First-principles data

r2SCAN+rVV10//rev-vdW-DF2 predicts that the reaction 1/2 [RhCl(PF3)2]2(g) + 1/2 H2(g) → Rh(s) + 2 PF3(g) + HCl(g) (remark: this method missed its lab check, putting depositions too far uphill) has an electronic contribution to the reaction energy of 1.63 eV, a ΔG_rxn (200 °C, each gas at 1 bar) of -0.05 eV, a ΔG_rxn (300 °C, each gas at 1 bar) of -0.37 eV and a ΔG_rxn (400 °C, each gas at 1 bar) of -0.68 eV. optB88-vdW//rev-vdW-DF2 predicts that the reaction Mo(PhMe)2(g) + 22 (CH3)2NNH2(g) → Mo(s) + 22 HN(CH3)2(g) + 14 HCN(g) + 8 NH3(g) (remark: this method missed its lab check, putting depositions too far uphill) has an electronic contribution to the reaction energy of -4.65 eV, a ΔG_rxn (200 °C, each gas at 1 bar) of -23.22 eV, a ΔG_rxn (300 °C, each gas at 1 bar) of -26.74 eV and a ΔG_rxn (400 °C, each gas at 1 bar) of -30.26 eV. RPBE//rev-vdW-DF2 gives the reaction RuCp2(g) + 10 NH3(g) → Ru(s) + 10 HCN(g) + 15 H2(g) (remark: this method missed its lab check, putting depositions too far uphill) an electronic contribution to the reaction energy of 19.01 eV, a ΔG_rxn (200 °C, each gas at 1 bar) of 6.41 eV, a ΔG_rxn (300 °C, each gas at 1 bar) of 4.51 eV and a ΔG_rxn (400 °C, each gas at 1 bar) of 2.56 eV.